Simulation summary

## In₁₅Au₁₇Zr₁₆ (Fmm2)
r²SCAN results
V/N: 22.7 A^3/atom

## Cu11As (P4/mmm), (112) surface
r²SCAN results
surface formation energy: 1.41 J/m²

## Cd₉Au₂La (I4₁/amd), slab: large
RPBE results
remark: relaxed again to a volume 8% larger than its try's
adsorption energy of atomic hydrogen at the GGA-RPBE level: 0.08 eV
E_ads of CO (RPBE): -0.54 eV
RPBE ΔΔE_ads (H − CO): 0.62 eV

## Cr₃Al₂O₁₂ (P2₁/c)
r²SCAN results
rigidity modulus: 43 GPa
Young modulus: 93 GPa

## OsSeS (P213)
the study of doping limits (r2SCAN, against HSE06's band edges) results
Fermi-level limit for hole doping, measured upward from the top of the valence band: -0.31 eV
EC − EF at the n-type doping limit: -1.51 eV

## Ir₅Si₄ (P2/m)
r²SCAN results
formation enthalpy: -0.56 eV atom⁻¹

## BeGeAs2 (P41212)
r²SCAN results
mass density: 4.61 g/cm³
decomposition energy (negative if stable): 97 meV per atom
atomisation energy per atom: 3.50 eV atom⁻¹

## CrGa₁₆Ni₇S₃₂ (C2/m)
HSE06 results
computed bandgap: 0.77 eV

## Al₂Ir₃Co₃ (104) (P4/mmm)
r²SCAN results
surface formation energy: 2.28 J/m²

## NiPd3Si4 (Pm), (101) surface, no spin
r²SCAN results
surface formation energy: 1.49 J/m²

## RbIn(CO₃)(OH)₂ (Cmcm)
r2SCAN+rVV10 results
total magnetic moment per atom: 0.00 Bohr magnetons per atom

## Bi₆Cs₂O₃S₆Cl₂ (C2/m)
r2SCAN+rVV10 results
mass density: 6.46 g/cm³
decomposition energy (negative if stable): 39 meV per atom
atomisation energy per atom: 3.52 eV atom⁻¹